Rb₈Au₂HgO (rubidium gold mercury oxide) [No. 2] | r2SCAN meta-GGA | V/N 46.8 Å^3/atom
LiHI [No. 12] | r²SCAN+rVV10 | V/N 26.0 Å^3/atom
CuHgGeF6 [C2] | r2SCAN meta-GGA | V/N 19.3 Å^3/atom
β-titanium hydrogen phosphate | r²SCAN+rVV10 | V/N 11.5 Å^3/atom
RbZnTiCl6 [C2] | r²SCAN+U+rVV10 | V/N 28.0 Å^3/atom
Ca₂Cu₄GeP₃ [No. 115] | r2SCAN meta-GGA | V/N 16.0 Å^3/atom
Co-Ni compound Co₁₂Ni₁₇ [No. 217] | r2SCAN meta-GGA | V/N 10.8 Å^3/atom
Ca-Au-Zn compound Ca₃Au₄Zn₇ [No. 12] | r2SCAN meta-GGA | V/N 18.9 Å^3/atom
Ca-Mg-Ag-Ga compound CaMgAg₂Ga₂ [No. 164] | r2SCAN meta-GGA | V/N 20.5 Å^3/atom
CrIr [Pnma] | r2SCAN meta-GGA | V/N 13.6 Å^3/atom
La-Pt-Sn compound La₃Pt₂Sn₃ [No. 63] | r2SCAN meta-GGA | V/N 26.3 Å^3/atom
YNiRuSi2 [I-4m2] | r2SCAN meta-GGA | V/N 15.6 Å^3/atom